Computed values

Q: What does r2SCAN+rVV10 give for a C atom (in a molecule with no bond to the surface; bonded to 2 H, C and S) of intact adsorbed BuSH on silanol-terminated SiO$_{2}$ (α-cristobalite, (101) face) with 4.9 single ≡Si–OH sites per nm² (surface concentration Γ = 0.61 nm⁻²)?
A: The bond length C-H is 1.09 Å, the bond length C-C is 1.52 Å, the bond length C-S is 1.83 Å and the height above the adsorbate-free surface's top heavy atom is 1.9 Å.